First-principles data

- vacant O site with 2 additional H near the a-HfO2/a-SiO2 interface (model #2), a-HfO2 side of interface 1, d = 1.0 Å: HSE06 (remark: one site in one model; a metastable level; the passivant doesn't stay bonded at the defect; this method missed its lab check) ε(+3/+2) − E_VBM, a-HfO2 1.46 eV
- an O vacancy with added H near the interface of amorphous HfO2 on amorphous Al2O3, 0.1 Å into the amorphous Al2O3 from interface 1: HSE06 (remark: one site in one model; the passivant doesn't stay bonded at the defect; the defect moves or rebonds away from this site; its depth differs with its charge; this method missed its lab check) ε(+3/+1) − E_VBM, a-HfO2 3.72 eV